Calculated properties

Crystal & Symmetry & System & Functional & Remark & Result & expt. \\
\hline
cesium terbium sulfide CsTbS2 & P63/mmc & - & GGA-PBEsol & - & largest single-site spin moment (m_max) 5.864 μB & - \\
CuAuMnGeSe4 & I-4 & - & PET-OMat-S (machine-learned potential) & - & mean atomic volume 24.2 Å³ per atom & - \\
ordered Mg0.25Cd0.25Zn0.5 & Cmmm & - & MACE-MPA-0 (machine-learned potential) & - & mean atomic volume 18.7 Å³ per atom & - \\
cesium potassium sodium selenide CsKNa2Se2 & P4mm & - & r²SCAN & - & mass density 3.293 g cm⁻³; mean nearest-neighbor separation 3.143 Å; cell parameter a 4.882 Å; unit cell dimension c 7.954 Å; average of the 4 shortest interatomic distances from the Se site 2.929 Å & - \\
CuAu-ordered GaAlAs2 & P-4m2 & -2.25% biaxial strain in the (100) plane & r²SCAN & - & lowest ω_opt(Γ) (< 0 if imaginary) 88.85 cm-1; orientation-averaged phonon thermal conductivity at 300 K 46.37 W/(m K); 300 K lattice thermal conductivity (LTC) transverse to the c axis 48.35 W/(m K); c-axis lattice thermal conductivity at 300 K 42.41 W/(m K); κl,avg (300 K, no isotope scattering) 47.17 W/(m K) & unstrained Al0.5Ga0.5As (alloy, F-43m): thermal conductivity 11 W/(m K) (alloy) \\
MgCdAg2 & Fm-3m & - & N12-SX & - & D(E) averaged from about 0.2 eV below to about 0.2 eV above EF 0.236 states/eV per atom; average Fermi velocity 15.42 10⁵ m/s & - \\
intermetallic BaCa4Cd & P4/mmm & (001) biaxial strain, ε = -3% & HSE & doubtful & elastic strain energy 2.456 meV/atom & - \\
Cd2Sn2As2BiSb & C2 & P = 1 GPa & HISS & - & mean atomic volume 30.9 Å³ per atom & - \\
intermetallic HfZrZnIn & P4mm & - & GGA-PBEsol & without LO-TO splitting & highest-frequency Γ mode without LO–TO splitting 199 cm-1 & - \\
intermetallic BaCuAl3 & I4mm & - & PET-OMat-S (machine-learned potential) & - & polycrystalline shear modulus in the Voigt-Reuss-Hill approximation 31.26 GPa; VRH Young's modulus 78.19 GPa; C11 95.11 GPa; C12 19.64 GPa; C13 42.60 GPa; C33 70.74 GPa & - \\
intermetallic VW & Pm-3m & - & GGA-PBEsol & - & D(E) averaged from about 0.2 eV below to about 0.2 eV above EF 0.796 states/eV per atom; average Fermi velocity 5.919 10⁵ m/s; ħω_p (directional average) 7.912 eV; mean ρ0 × λ over crystal directions 5.848 10⁻¹⁶ Ω m²; energy relative to the Cmmm phase -14.09 meV/atom & - \\
Cu3PtCd8 & Pm-3m & - & GGA-PBEsol & - & bulk modulus B0 77 GPa & - \\